Computed values

Compound  Space group  Functional  Relative change in magnetic moment per unit volumetric strain, (dM/M)/(dV/V)  Bulk modulus −V(∂P/∂V) [GPa]
La$_{5}$Co$_{2}$Ag  No. 140  r2SCAN  2.23  37.2
ordered Ba$_{1.5}$Sr$_{3.5}$In$_{2}$  No. 12  r2SCAN  2.70  13.8
Mg$_{2}$NiAu  No. 123  r2SCAN  4.72  92.8
CuIr2O6  P42/mnm  r2SCAN  2.58  236
Ti$_{5}$NbZn$_{4}$  No. 123  r2SCAN  4.51  113
V$_{4}$Ni$_{2}$N  No. 227  r2SCAN  9.45  231
Pt2NiSn  P4/mmm  r2SCAN  3.58  206
Ni$_{6}$CuSb  No. 187  r2SCAN  2.80  189
Sr$_{2}$CaAl  No. 99  r2SCAN  -0.17  19.8
Ti$_{6}$Nb$_{2}$Mo  No. 164  r2SCAN  2.09  130
Ca$_{5}$In$_{2}$N$_{4}$  No. 64  r2SCAN  0.23  71.4
Ti$_{7}$Co$_{6}$  No. 166  r2SCAN  11.1  159
La$_{5}$Ni  No. 8  r2SCAN  3.63  18.6
MgVZn6  P4/mmm  r2SCAN  1.09  86.0
V6PtAs  Pm-3  r2SCAN  11.9  194
La3Co2Ge4  C2/m  r2SCAN  2.49  73.6
GdAl  No. 57  r2SCAN  0.11  62.3
Sc$_{4}$FeRh  No. 15  r2SCAN  1.36  70.3
La$_{3}$ZnO$_{6}$  No. 36  r2SCAN  0.14  109
VPd$_{2}$Au  No. 47  r2SCAN  1.21  169
YNi2IrB  P4/mmm  r2SCAN  3.19  176
VZnGa  No. 129  r2SCAN  3.18  96.7
Ti$_{3}$Si  No. 86  r2SCAN  3.08  132
La$_{12}$Co$_{6}$Pt  No. 204  r2SCAN  2.56  40.9
LaFeAl$_{11}$  No. 12  r2SCAN  2.65  85.0
TiV$_{2}$Au  No. 40  r2SCAN  3.73  148
Ti$_{4}$AuGaC$_{2}$  No. 187  r2SCAN  3.31  159
CuP$_{2}$S$_{6}$  No. 15  r2SCAN  6.61  30.0
Hf$_{3}$Co$_{4}$Zn  No. 166  r2SCAN  1.97  159
Y$_{2}$NiRu  No. 123  r2SCAN  4.71  101
Ni$_{7}$Ge  No. 187  r2SCAN  1.56  208
Fe2NiGaN  P4/mmm  r2SCAN  1.17  178